First-principles data

DyAgCu4 in F-43m, biaxially strained by +2% in the (111) plane, cell otherwise fixed by DFT (PBEsol) => maximum atom-resolved spin moment 4.753 μB, average in-plane stress (σ_xx + σ_yy)/2 (tensile > 0) 4.728 GPa
Mn3Si4 in I4/mmm, spins ferromagnetic by MS-B86bl (remark: doubtful) => maximum atom-resolved spin moment 0.732 μB
SrCr2O5 in P2_1/m, using the SrV2O5 cell parameters by HSE06 hybrid DFT (remark: doubtful) => maximum atom-resolved spin moment 1.664 μB
MgCrF5 in C2/c, spins up-down-up-down by DFT-LDA => maximum atom-resolved spin moment 2.648 μB, energy relative to the ferromagnetically initialized state 3.440 meV per Cr atom
Mg5Ni3O8 in R-3m, ↑↑↓ spin order by r2SCAN meta-GGA => maximum atom-resolved spin moment 1.684 μB, magnetic energy difference E − E(FM start) 7.847 meV per Ni atom
VSe (vanadium monoselenide) in P6_3/mmc by HSE06 hybrid DFT (remark: not the ground state) => maximum atom-resolved spin moment 2.738 μB
K2FeFCl4 in P4/mmm by DFT (PBEsol) (remark: not the ground state) => maximum atom-resolved spin moment 3.923 μB
HfVS3Te in P3m1, ε_biax = +3% in the (0001) plane by HSE06 hybrid DFT (remark: doubtful: the k-mesh, or the interpolation on it, may be too coarse) => maximum atom-resolved spin moment 1.765 μB
TiFe2Sn in P4/mmm, on the lattice of TiFe2Al by r2SCAN meta-GGA => maximum atom-resolved spin moment 0.000 μB
Pb2MnWO6 in Fm-3m by TASK => maximum atom-resolved spin moment 4.573 μB
SrMnGa3 in Pm-3m by HSE06 hybrid DFT => maximum atom-resolved spin moment 3.217 μB
gamma-manganese sulfide, parallel spin alignment by HSE06 hybrid DFT => maximum atom-resolved spin moment 4.517 μB; vs measured: MnS (wurtzite, P63mc): ordered moment = 5 μB (for Mn)